Simulation summary

With HSE, we obtain for Bi1 S1 Te1 [C2/m] a calculated band gap of 0.00 eV.
Calculations on Fe1 Pd3 Pt3 [Cm] with HSE yield a density of states within about 0.2 eV of the Fermi level of 0.577 states/eV per atom, a spin polarisation near the Fermi level of -51.85 % and a largest spin moment on one atom of 3.679 μB.
Calculations on C3H20Cl2N2O5Pt [P-1] with DD-r2SCANH yield a calculated smallest direct gap of 5.793 eV.
With r²SCAN, we obtain for Mg5 Nb1 O6 [C2/m] (remark: doubtful: a missing or small moment may come from starting with too little spin, or none) a density of states within about 0.4 eV of the Fermi level of 0.568 states/eV per atom, a shear modulus (Hill average) of 63.90 GPa and a Young's modulus (Hill average) of 170.8 GPa.
With GAM, we obtain for Cs1 I5 Zn2 [C2] a shear modulus (Hill average) of 3.34 GPa, a Young's modulus (Hill average) of 8.77 GPa, a Poisson's ratio (Hill average) of 0.312, a longitudinal speed of sound in a polycrystal of 1.747 km/s and a transverse speed of sound in a polycrystal of 0.914 km/s.
Calculations on GeH3Cl [Cmc21] (at 4 GPa) with HSE06+D3 (remark: without LO-TO splitting) yield a top optical phonon of 2284 cm⁻¹.
Calculations on Co1 Fe8 [I4/mmm] with r²SCAN yield a lattice constant a of 8.571 Å, a lattice constant c of 2.840 Å, a density of 8.050 g/cm³ and a mean distance to the nearest neighbour of 2.454 Å.
With r²SCAN, we obtain for Sc3Ag3MnSe8 [R-3m] a volume of 22.9 Å³ per atom.
Calculations on Au1 Mg1 Sb1 [P6_3/mmc] with v2-sregTM yield a density of states within about 0.2 eV of the Fermi level of 0.244 states/eV per atom.
Calculations on BaCa2ScO4F [I4/mcm] with r²SCAN (remark: doubtful) yield a hole mass (harmonic mean over directions) of 1.940 m_e.
With r2SCAN+SOC, we obtain for Ba3BiAs4 [Immm] (remark: doubtful) a density of states within about 0.2 eV of the Fermi level of 0.384 states/eV per atom.
Calculations on Hf1 Se6 Te2 Zr3 [P3m1] (at a pressure of 4.5 GPa) with r2SCAN+rVV10 yield a volume of 24.3 Å³ per atom.